{"compound": "HfTi2Al4", "space_group": "I4/mmm", "system": "(101) surface, 8.3 Å film", "method": "PET-OMAD-S (machine-learned potential)", "surface formation energy [J/m^2]": 1.79}
{"compound": "Co9NbTa2", "space_group": "R-3m", "system": "(0001) surface plane, 18.5 Å slab", "method": "DFT (r2SCAN)", "remark": "doubtful", "surface formation energy [J/m^2]": 2.21}